compound; space group; case; method; result
PdSe3Si; C2/m; oxygen interstitial; the study of a defect (r²SCAN+rVV10, against HSE06's band edges); "defect formation energy E_f (E_F at midgap, most favorable chemical potentials) 2.76 eV; ΔE_f of the interstitial (E_F at mid-gap, μ of the pure element) -1.27 eV"
BaO3Zn2; Immm; magnesium interstitial; the study of a defect (r²SCAN, against HSE06's band edges); "defect formation energy E_f (E_F at midgap, most favorable chemical potentials) 3.11 eV; ΔE_f of the interstitial (E_F at mid-gap, μ of the pure element) 0.40 eV"
PtS; P4_2/m; phosphorus interstitial; the study of a defect (r²SCAN, against HSE06's band edges); "defect formation energy E_f (E_F at midgap, most favorable chemical potentials) 2.52 eV; ΔE_f of the interstitial (E_F at mid-gap, μ of the pure element) 1.64 eV"
CaMo2O7; P21; Ag on Ca's site; the study of a defect (r²SCAN, against HSE06's band edges); defect formation energy E_f (E_F at midgap, most favorable chemical potentials) 0.67 eV
CdSb2Sn; I-42d; fluorine interstitial; the study of a defect (r²SCAN+rVV10, against HSE06's band edges); "defect formation energy E_f (E_F at midgap, most favorable chemical potentials) 1.02 eV; ΔE_f of the interstitial (E_F at mid-gap, μ of the pure element) -2.68 eV"
ordered Sn0.75Ge0.25O2; Immm; gallium interstitial; the study of a defect (r²SCAN, against HSE06's band edges); "defect formation energy E_f (E_F at midgap, most favorable chemical potentials) -0.58 eV; ΔE_f of the interstitial (E_F at mid-gap, μ of the pure element) -1.70 eV"
Ba2O3Zn; C2/c; hydrogen interstitial; the study of a defect (r²SCAN, against HSE06's band edges); defect formation energy E_f (E_F at midgap, most favorable chemical potentials) 0.84 eV
wurtzstannite Cu2GeHgS4; -; fluorine interstitial; the study of a defect (r²SCAN, against HSE06's band edges); "defect formation energy E_f (E_F at midgap, most favorable chemical potentials) 1.40 eV; ΔE_f of the interstitial (E_F at mid-gap, μ of the pure element) -1.83 eV"